Simulation summary

PBEsol ΔSCF on HSE06 geometries gives a Si atom (bonded to 4 Si at 2.36 to 2.60 Å; 2.2 Å from the defect's centre; 7.9 Å into the Si from the other interface) at a Si vacancy (charge -2; 9.3 Å into the Si from the interface) in a stack of Si<sub>3</sub>N<sub>4</sub>-on-silicon system with (001) substrate orientation (remark: atoms' shifts narrowly missed their lab check; one small model of the interface; the frozen core made Si's shifts 12% too large in test molecules) a ΔE<sub>B</sub>(Si 2p) relative to the same atom in the defect-free system of -0.82 eV, an initial-state part of the defect-induced Si 2p BE shift (same atom, with vs. without the defect) of -0.66 eV and a core-hole screening contribution to the Si 2p shift with respect to the same atom in the absence of the defect of -0.16 eV.
r²SCAN with semicore states gives an In atom (bonded to 6 O at 2.07 to 2.26 Å) in amorphous In-Ga-O with In:Ga = 2:1 (non-defective cell, melt-quench realization 7) (remark: such values missed their lab check, which had only other elements; a learned potential made the glass; the sign means little, as η is near 1) a ¹¹⁵In NQCC (C_Q) of 163 MHz.
HSE06 predicts that Ga on Si's site next to interstitial Co in diamond cubic Si (Fd-3m) (charge 0, spin 1, about C3v symmetry, nucleus: Si with 4 Si at 2.35 to 2.36 Å, 4.52 Å from the atom with the most spin, mean of 3 alike) (remark: the isotropic part lacks core polarization) has an isotropic HFCC of ²⁹Si of -3.87 MHz and a silicon-29 dipolar hyperfine coupling constant (A∥ − A<sub>iso</sub>)/2 of -0.45 MHz.
r²SCAN+rVV10 with HSE06 band edges gives an interstitial Mg atom (Mg<sub>i</sub>) in galena (PbS) (best-case growth conditions for incorporation, μ_Mg = -2.06 eV with the elemental standard state as zero) (remark: a lower state may be missing; not checked against measurements) an energy of formation for net charge +2 with the electron chemical potential at the VBM of 0.70 eV and an E<sub>form</sub> (E<sub>F</sub> at midgap) of 1.51 eV.
rev-vdW-DF2 predicts that an ordered monolayer of the phosphonic acid C12H27O3P (R-PO(OH)2 → RPO3H* + ½ H2, R = dodecyl) on clean TiC(100) (3.06 × 10¹⁴ molecules/cm², 2 per cell) has a N<sub>gauche</sub> in the tails of 0 per cell, a mean number of adsorbate–substrate bonds of 2 per molecule and a mean molecule–substrate oxygen–titanium bond distance of 2.04 angstrom.
HSE06 gives substitutional Ni (Ni<sub>C</sub>) in cubic C (Fd-3m, no. 227) (charge 0, spin 1, about C3v symmetry, nucleus: C with 4 C at 1.54 to 1.56 Å, 2.94 Å from the atom with the most spin, mean of 3 alike) an isotropic ¹³C hyperfine coupling constant of 4.04 MHz, an anisotropic ¹³C HFC A<sub>aniso</sub> (A∥ = A<sub>iso</sub> + 2A_aniso) of -0.50 MHz, a spin-up minus spin-down electron count in the atom's Voronoi cell of 0.011 electrons, a N<sub>s</sub>↑ − N<sub>s</sub>↓ in the atom's PAW sphere of 0.001 electrons and a PAW-sphere p spin population of the atom of 0.007 electrons.
LAK on r²SCAN geometries predicts that an In atom (bonded to 5 O; 2.68 Å from the defect) at interstitial H (charge +1; as a hydroxyl; nearest metals Zn at 2.4 Å, Zn at 2.5 Å, In at 2.7 Å, In at 2.7 Å and Zn at 3.0 Å) in amorphous In-Zn-O with In:Zn = 1:2 (remark: such values missed their lab check, which had only other elements; a learned potential made the glass) has a ¹¹⁵In NQCC (C_Q) of 134 MHz.
PBEsol on r²SCAN geometries gives one impact of a neutral 25 eV Ar atom on amorphous SiO2 with 4.1 Si-CH3 per nm² (incident along the normal, on a line that passes 0.98 Å from H 1.2 Å above the top and 1.54 Å from H 1.4 Å above the top, slab at 0 K, at the moment of the greatest force on the projectile) (remark: not checked against measurements; one trajectory, not a mean; a learned potential made the glass) a PE vs. resting slab + distant projectile of 10.06 eV.